Calculated properties

With r²SCAN+D3(BJ)-ATM, we obtain for substitutional Ta on the Zn site in wurtzite zinc(II) selenide (sublattice concentration 1/24) (remark: doubtful: the moment doesn't fit the electron count, so bands are partly filled on this k-mesh) a net spin magnetisation per cell of 2.75 μB and a largest single-site spin moment (m_max) of 1.465 μB.
Calculations on a neutral vacant Sb site (site 1 of 7) in InAl6Sb7 (R3m) (42-atom supercell) with r²SCAN+D3(BJ)-ATM (remark: doubtful) yield a net spin magnetisation per cell of 0.333 μB and a largest single-site spin moment (m_max) of 0.054 μB.
Calculations on a neutral Mg-on-Ti antisite in Mg2Ti3AlS8 (R-3m) (28-atom supercell) with HISS yield a net spin magnetisation per cell of 4 μB and a largest single-site spin moment (m_max) of 0.875 μB.
Calculations on substitutional Bi on the Sn site in strontium orthostannate (P42/ncm) (sublattice concentration 1/4) with DD-RSH-CAM (remark: doubtful) yield a net spin magnetisation per cell of 0.500 μB and a largest single-site spin moment (m_max) of 0.126 μB.